Simulation summary

formula  symmetry  system  functional  remark  result
Ba2SrTi3O9  Cmmm  -3.6% uniaxial strain along [010]  PBE  -  longest distance from Ba to its first shell of neighbours 2.845 Å; mean transverse strain 0.897 %
orthorhombic Ba<sub>2</sub>O<sub>6</sub>SnTi  Amm2  -1.5% [010] uniaxial strain  PBEsol  -  longest distance from Ba to its first shell of neighbours 2.983 Å; mean transverse strain 0.298 %
monoclinic Ba<sub>2</sub>HgO<sub>4</sub>Zn  P2  (100) in-plane biaxial strain of +4.5%  PBE  -  longest distance from Ba to its first shell of neighbours 2.852 Å; strain normal to the (100) plane -4.224 %
Ba4Hf3ZrS12  P-1  -  r2SCAN  -  longest distance from Ba to its first shell of neighbours 3.432 Å
orthorhombic Ba<sub>2</sub>F<sub>12</sub>TaY  C222  -  PBEsol  -  longest distance from Ba to its first shell of neighbours 3.100 Å
orthorhombic Ba<sub>4</sub>GeIn<sub>2</sub>Mg<sub>2</sub>Si<sub>3</sub>  Fmm2  -1% [001] uniaxial strain  PBEsol  -  longest distance from Ba to its first shell of neighbours 3.660 Å; mean transverse strain 0.245 %
orthorhombic Ba<sub>4</sub>CaO<sub>15</sub>Zr<sub>5</sub>  Cmmm  +2% [001] uniaxial strain  PBE  -  longest distance from Ba to its first shell of neighbours 3.094 Å; mean transverse strain -0.404 %
monoclinic Ba<sub>2</sub>HfO<sub>12</sub>Sc<sub>4</sub>Zr  Pm  at p = 4 GPa  PBEsol  -  longest distance from Ba to its first shell of neighbours 2.787 Å; change in volume -2.289 %
orthorhombic BaO<sub>6</sub>PbTi<sub>2</sub>  Amm2  -1.6% [001] uniaxial strain  PBEsol  -  longest distance from Ba to its first shell of neighbours 2.865 Å; mean transverse strain 0.254 %
YBCO (YBa2Cu3O7)  -  -  PBEsol  -  longest distance from Ba to its first shell of neighbours 2.980 Å
Ba3Ti2SnO9  Cmmm  +1.5% biaxial strain in the (010) plane  PBEsol  -  longest distance from Ba to its first shell of neighbours 2.900 Å; strain normal to the (010) plane -0.869 %
BaSrHf2O6  Cmmm  -1.5% uniaxial strain along [100]  PBEsol  -  longest distance from Ba to its first shell of neighbours 3.131 Å; mean transverse strain 0.272 %
La-123 (Ba<sub>2</sub>Cu<sub>3</sub>LaO<sub>7</sub>)  -  (001) in-plane biaxial strain of -3%  r2SCAN  -  longest distance from Ba to its first shell of neighbours 2.979 Å; strain normal to the (001) plane 2.615 %
orthorhombic BaCoF<sub>4</sub>  Cmc2<sub>1</sub>  (001) in-plane biaxial strain of +1%  r2SCAN  -  longest distance from Ba to its first shell of neighbours 2.833 Å; strain normal to the (001) plane -1.183 %
monoclinic Ba<sub>2</sub>LaNbO<sub>6</sub>  C2/m  +1.5% [001] uniaxial strain  PBE  -  longest distance from Ba to its first shell of neighbours 2.874 Å; mean transverse strain -0.494 %
BaNaP6  Cm  +3.38% shear strain between [001] and [010]  r2SCAN  doubtful  longest distance from Ba to its first shell of neighbours 4.111 Å